Calculated properties

We ran HSE06 on tantalite-(Mn) (manganese tantalate) and found that its optical permittivity ε_opt is 4.39, its refr. index is 2.09, its double refraction is 0.071, its electronic zero-frequency reflectivity R(0) is 0.125 and its electronic polarizability volume is 13.5 Å³ per formula unit. Experiment gives it a size of the birefringence of 0.15 (manganotantalite, single crystal, at 589 nm). We ran HSE06 on lithium metasilicate (Li2SiO3) in #36 and found that its optical permittivity ε_opt is 2.52, its refr. index is 1.59, its double refraction is 0.023, its electronic zero-frequency reflectivity R(0) is 0.051 and its electronic polarizability volume is 4.69 Å³ per formula unit. When it is measured, the refractive index is 1.599 (at 589 nm, along c). When the cesium telluride Cs2Te3 in #36 is calculated with r2SCAN and r2SCAN+rVV10, the optical permittivity ε_opt is 7.49, the ionic part of the relative permittivity is 2.94, the refr. index is 2.74, the double refraction is 1.215, the electronic zero-frequency reflectivity R(0) is 0.216 and the electronic polarizability volume is 36.4 Å³ per formula unit. When the barium bismuth oxide Ba4Bi2O9 in #2 is calculated with HSE06, the optical permittivity ε_opt is 4.29, the refr. index is 2.07, the double refraction is 0.043, the electronic zero-frequency reflectivity R(0) is 0.122 and the electronic polarizability volume is 32.8 Å³ per formula unit. We ran HSE06 on Ag2SSe3SnSr in #1 and found that its optical permittivity ε_opt is 6.75, its refr. index is 2.60, its double refraction is 0.312, its electronic zero-frequency reflectivity R(0) is 0.197 and its electronic polarizability volume is 32.3 Å³ per formula unit. When the silver copper aluminum selenide AgCuAl2Se4 in #121 is calculated with HSE06, the optical permittivity ε_opt is 6.13, the refr. index is 2.48, the double refraction is 0.047, the electronic zero-frequency reflectivity R(0) is 0.180 and the electronic polarizability volume is 27.8 Å³ per formula unit. When the bismuth titanium oxide Bi2TiO5 in #15 is calculated with HSE06, the optical permittivity ε_opt is 4.73, the refr. index is 2.18, the double refraction is 0.024, the electronic zero-frequency reflectivity R(0) is 0.137 and the electronic polarizability volume is 17.1 Å³ per formula unit. When disilicon dinitride oxide (Si2ON2) in #36 is calculated with r2SCAN, the optical permittivity ε_opt is 3.19, the ionic part of the relative permittivity is 2.74, the refr. index is 1.79, the double refraction is 0.104, the electronic zero-frequency reflectivity R(0) is 0.080 and the electronic polarizability volume is 5.98 Å³ per formula unit. Experiment gives it a refractive index of 1.74 (sinoite, at 589 nm, least principal value). When strontium fluoroberyllate (SrBeF4) in #14 is calculated with HSE06, the optical permittivity ε_opt is 2.05, the refr. index is 1.43, the double refraction is 0.009, the electronic zero-frequency reflectivity R(0) is 0.032 and the electronic polarizability volume is 4.59 Å³ per formula unit. We ran r2SCAN and r2SCAN+rVV10 on Bi2Se2S in R3m and found that its optical permittivity ε_opt is 14.2, its ionic part of the relative permittivity is 43.6, its refr. index is 3.77, its double refraction is 0.922, its electronic zero-frequency reflectivity R(0) is 0.337 and its electronic polarizability volume is 27.3 Å³ per formula unit. We ran HSE06 on strontium chloride phosphate (Sr5(PO4)3Cl) in #176 and found that its optical permittivity ε_opt is 2.76, its refr. index is 1.66, its double refraction is 0.003, its electronic zero-frequency reflectivity R(0) is 0.062 and its electronic polarizability volume is 27.0 Å³ per formula unit. When it is measured, the refractive index is 1.664 (hexagonal, at 589 nm, along c). When the potassium cadmium phosphide K4CdP2 in #166 is calculated with r2SCAN and r2SCAN+rVV10, the optical permittivity ε_opt is 4.46, the ionic part of the relative permittivity is 3.18, the refr. index is 2.11, the double refraction is 0.387, the electronic zero-frequency reflectivity R(0) is 0.128 and the electronic polarizability volume is 31.6 Å³ per formula unit. When the rubidium lithium dysprosium bromide Rb2LiDyBr6 in #225 is calculated with r2SCAN and r2SCAN+rVV10 (remark: has imaginary modes), the optical permittivity ε_opt is 3.08, the refr. index is 1.76, the double refraction is 0.000, the electronic zero-frequency reflectivity R(0) is 0.075, the electronic polarizability volume is 31.2 Å³ per formula unit and the highest LO frequency of the IR-active modes is 269 cm^-1. We ran r2SCAN and r2SCAN+rVV10 on Sr3CaSb2S in Immm and found that its optical permittivity ε_opt is 7.83, its ionic part of the relative permittivity is 43.0, its refr. index is 2.80, its double refraction is 0.141, its electronic zero-frequency reflectivity R(0) is 0.224 and its electronic polarizability volume is 40.1 Å³ per formula unit. We ran HSE06 on AgCO3 in #15 and found that its optical permittivity ε_opt is 5.74, its refr. index is 2.40, its double refraction is 1.002, its electronic zero-frequency reflectivity R(0) is 0.169 and its electronic polarizability volume is 8.53 Å³ per formula unit. When the indium aluminum selenide InAlSe3 in #36 is calculated with HSE06, the optical permittivity ε_opt is 6.54, the refr. index is 2.56, the double refraction is 0.282, the electronic zero-frequency reflectivity R(0) is 0.192 and the electronic polarizability volume is 19.9 Å³ per formula unit. We ran r2SCAN on F4La2Se in #166 and found that its optical permittivity ε_opt is 4.09, its ionic part of the relative permittivity is 11.7, its refr. index is 2.02, its double refraction is 0.077, its electronic zero-frequency reflectivity R(0) is 0.114 and its electronic polarizability volume is 14.3 Å³ per formula unit. When the barium niobium fluoride BaNbF7 in #11 is calculated with HSE06, the optical permittivity ε_opt is 2.39, the refr. index is 1.55, the double refraction is 0.030, the electronic zero-frequency reflectivity R(0) is 0.046 and the electronic polarizability volume is 9.89 Å³ per formula unit. When the gallium vanadium oxide GaV3O9 in #15 is calculated with HSE06, the optical permittivity ε_opt is 3.59, the refr. index is 1.89, the double refraction is 0.034, the electronic zero-frequency reflectivity R(0) is 0.095 and the electronic polarizability volume is 21.5 Å³ per formula unit. We ran r2SCAN on AgIn(SeO4)2 in R-3 (remark: has imaginary modes) and found that its optical permittivity ε_opt is 3.40, its refr. index is 1.84, its double refraction is 0.015, its electronic zero-frequency reflectivity R(0) is 0.088, its electronic polarizability volume is 16.9 Å³ per formula unit and its highest LO frequency of the IR-active modes is 960 cm^-1. When the silver bismuth indium sulfide AgBiIn4S8 in #160 is calculated with HSE06, the optical permittivity ε_opt is 7.10, the refr. index is 2.67, the double refraction is 0.090, the electronic zero-frequency reflectivity R(0) is 0.206 and the electronic polarizability volume is 53.7 Å³ per formula unit. We ran HSE06 on AsGe2P3Zn2 in #5 and found that its optical permittivity ε_opt is 10.2, its refr. index is 3.20, its double refraction is 0.043, its electronic zero-frequency reflectivity R(0) is 0.274 and its electronic polarizability volume is 29.5 Å³ per formula unit. We ran r2SCAN on RbScO2 in R-3m and found that its optical permittivity ε_opt is 3.75, its ionic part of the relative permittivity is 13.5, its refr. index is 1.94, its double refraction is 0.129, its electronic zero-frequency reflectivity R(0) is 0.102 and its electronic polarizability volume is 6.68 Å³ per formula unit. We ran r2SCAN+U and HSE06 on BF5Fe in #15 (remark: has imaginary modes) and found that its optical permittivity ε_opt is 1.89, its ionic part of the relative permittivity is 2.26, its refr. index is 1.38, its double refraction is 0.038, its electronic zero-frequency reflectivity R(0) is 0.025 and its electronic polarizability volume is 5.02 Å³ per formula unit.